Computed values

Formula & Space group & System & Functional & Result \\
\hline
TaNbMo2C2 & P3m1 & neutral C vacancy (next to 3 Mo and 3 Nb), 24-atom cell & r2SCAN+SOC & average DOS within approximately ±0.4 eV of the Fermi level 0.507 states/eV per atom \\
Ga1 In1 Sr1 Zn2 & I4mm, tetragonal & - & PET-OMat-S (machine-learned potential) & lowest ω_opt(Γ) (< 0 if imaginary) 30.66 1/cm \\
ordered ZnSe0.2Te0.8 & I-4m2, tetragonal & - & vdW-DF2 & orientationally averaged effective hole mass (harmonic average) 0.160 m_0 \\
Al4 Cu1 Ru1 & P4/mmm, tetragonal & biaxially strained by +0.75% in the (001) plane & LDA & average DOS within approximately ±0.4 eV of the Fermi level 0.484 states/eV per atom \\